{"compound": "NbMo2", "space_group": "P-3m1", "system": "+3.6% biaxial strain in the (0001) plane, other dimensions held", "method": "r²SCAN", "nearest-neighbor distance averaged over all atoms [Å]": 2.790, "shortest Mo–X distance (X in the first shell) [Å]": 2.790, "maximum distance from Mo to its first-shell neighbors [Å]": 2.858}
{"compound": "NiSbTe4", "space_group": "P2/m", "system": "ε_biax = +1.6% in the (010) plane, all other strains zero", "method": "PBE+D3(BJ)", "nearest-neighbor distance averaged over all atoms [Å]": 2.708, "shortest Sb–X distance (X in the first shell) [Å]": 3.030, "maximum distance from Sb to its first-shell neighbors [Å]": 3.066}
{"compound": "KLi2AuO2", "space_group": "I4mm", "system": "+1.5% uniaxial deformation along [110], cell otherwise fixed", "method": "GGA-PBE", "nearest-neighbor distance averaged over all atoms [Å]": 2.129, "shortest O–X distance (X in the first shell) [Å]": 2.021, "maximum distance from O to its first-shell neighbors [Å]": 2.317}
{"compound": "Hf2TiCN2", "space_group": "P3m1", "system": "ε_biax = +1% in the (11-20) plane, all other strains zero", "method": "GGA-PBE", "nearest-neighbor distance averaged over all atoms [Å]": 2.226, "shortest N–X distance (X in the first shell) [Å]": 2.220, "maximum distance from N to its first-shell neighbors [Å]": 2.355}
{"compound": "Sn2Ge2Se5S3", "system": "sheet, +1.2% biaxial strain in its plane", "method": "GGA-PBEsol", "nearest-neighbor distance averaged over all atoms [Å]": 2.521, "geometric thickness (center to center of the outermost atoms) [Å]": 3.092, "shortest S–X distance (X in the first shell) [Å]": 2.436, "maximum distance from S to its first-shell neighbors [Å]": 2.591}
{"compound": "germanium selenide", "system": "two-dimensional structure, in-plane ε_xx = ε_yy = -1.5%", "method": "GGA-PBE", "nearest-neighbor distance averaged over all atoms [Å]": 2.543, "geometric thickness (center to center of the outermost atoms) [Å]": 2.655, "shortest Se–X distance (X in the first shell) [Å]": 2.543, "maximum distance from Se to its first-shell neighbors [Å]": 2.656}
{"compound": "Sn3PO4F3", "space_group": "R3", "system": "ε_biax = +1% in the (0001) plane, all other strains zero", "method": "GGA-PBE", "nearest-neighbor distance averaged over all atoms [Å]": 1.862, "shortest F–X distance (X in the first shell) [Å]": 2.116, "maximum distance from F to its first-shell neighbors [Å]": 2.325}
{"compound": "PbIn4Te7", "space_group": "P-3m1", "system": "in the unit cell of PbBi4Te7", "method": "PBE+D3(BJ)", "nearest-neighbor distance averaged over all atoms [Å]": 3.034, "⟨d⟩ from the In site to its 6 NNs [Å]": 3.079}
{"compound": "LiBiS2", "space_group": "P4/mmm", "system": "ε_biax = +2.25% in the (001) plane, all other strains zero", "method": "GGA-PBE", "nearest-neighbor distance averaged over all atoms [Å]": 2.724, "shortest S–X distance (X in the first shell) [Å]": 2.724, "maximum distance from S to its first-shell neighbors [Å]": 2.896}
{"compound": "wurtzite magnesium telluride", "system": "ε_biax = -4.5% in the (0001) plane, all other strains zero", "method": "GGA-PBEsol", "nearest-neighbor distance averaged over all atoms [Å]": 2.704, "shortest Mg–X distance (X in the first shell) [Å]": 2.704, "maximum distance from Mg to its first-shell neighbors [Å]": 2.716}
{"compound": "NbMoO4", "system": "two-dimensional structure, in-plane ε_xx = ε_yy = +2.4%", "method": "GGA-PBEsol", "nearest-neighbor distance averaged over all atoms [Å]": 2.050, "geometric thickness (center to center of the outermost atoms) [Å]": 2.342, "shortest Nb–X distance (X in the first shell) [Å]": 2.065, "maximum distance from Nb to its first-shell neighbors [Å]": 2.093}
{"compound": "mercury(II) oxide", "space_group": "P3221", "system": "+1.5% uniaxial deformation along [1-100], cell otherwise fixed", "method": "PBE+D3(BJ)", "remark": "doubtful", "nearest-neighbor distance averaged over all atoms [Å]": 2.069, "shortest O–X distance (X in the first shell) [Å]": 2.068, "maximum distance from O to its first-shell neighbors [Å]": 2.069}